First-principles data

TaCu2Al (space group #99) | SevenNet-l3i5 (machine-learned potential) | volume 14.5 Å³ per atom
Li2AgAsSe3S (space group #8) | HSE06 | volume 23.4 Å³ per atom
Sc4CNS2 (space group P2/m) | r2SCAN | volume 14.7 Å³ per atom
NbMo6 (space group R-3) | r2SCAN | volume 15.9 Å³ per atom